Simulation summary

[HSE06] SrWO4 in I41/amd: calculated band gap Eg = 6.16 eV
[BEEF-vdW] UAs2 in #129: magnetization M = 0.51 μB/atom
[r2SCAN] NbV2 in #194: a = 5.093 Å, c = 8.052 Å, mass density = 7.154 g/cc, mean nearest-neighbour distance = 2.636 Å, min. internuclear distance = 2.506 Å
[r2SCAN] zinc-blende InP in F-43m, neutral In vacancy, 32-atom cell, In-rich: formation enthalpy = 4.84 eV
[HSE06] Ca2Ru2O7 in #141, As_Ru defect, 1 in every 8 substituted (remark: doubtful: the cells may differ in a second way, such as a distortion that only some of them made, so their differences needn't come from the stated change): density of electronic states g(E) within roughly 0.4 eV on either side of the Fermi level = 0.315 states/eV per atom
[r2SCAN+rVV10] Hf3NbCo8 in #160, V_Hf^{0} defect (next to 12 Co, 1 Hf and 3 Nb), 36-site supercell: density of electronic states g(E) within roughly 0.4 eV on either side of the Fermi level = 0.909 states/eV per atom, spin polarization near the Fermi level = -23.68 %, total spin magnetic moment of the cell = 25.74 μB, largest local spin magnetic moment μ_spin = 1.518 μB
[HSE06] In5GaP4As2 in #115: calculated widest DOS gap near the Fermi level EF = 1.044 eV, calculated highest occupied to lowest unoccupied eigenvalue gap = 1.044 eV
[PBEsol] HfZrS4, V_S^{0} defect (next to 1 Hf and 2 Zr) in a sheet, 24-atom supercell, referenced to the pure elements: formation enthalpy = 3.16 eV